Simulation summary

Calculations on thermally activated atomic layer deposition of CoSi2 on (110)-oriented, Co/Si-terminated CoSi2 via alternating pulses of Co(acac)3 (first) and Si3H8 (second) (doses: 10 Pa for 2 s then 100 Pa for 10 s, with 5 s purges, acac: acetylacetonate) with a mean-field microkinetic model on RPBE//rev-vdW-DF2 (worse than guessing on published processes) (remark: this model missed its lab check; the model has no sink for the precursor's carbon, so any that stays limits growth; no growth of CoSi2; that may be false, as this functional puts deposition too far uphill; not yet steady) yield a net Co growth per cycle (100 °C) of 0.00 atoms/nm² and a net Si growth per cycle (100 °C) of 0.0089 atoms/nm². With a mean-field microkinetic model on rev-vdW-DF2 (worse than guessing on published processes), we obtain for CoSi thermal ALD with alternating Co2(CO)8 and SiH3N(CH3)2 pulses, Co2(CO)8 first, on CoSi(100) with mixed Co–Si termination (doses: 10 Pa for 2 s then 100 Pa for 10 s, with 5 s purges) (remark: this model missed its lab check; growth from the precursor alone may be false; the model has no sink for the precursor's carbon, so any that stays limits growth; saturation is unsure, as dense layers rebuild the surface; no growth of CoSi, with solid C favoured; that may be false, as this functional puts deposition too far uphill; not yet steady) a net Co growth per cycle (200 °C) of 0.0059 atoms/nm² and a net Si growth per cycle (200 °C) of 0.012 atoms/nm².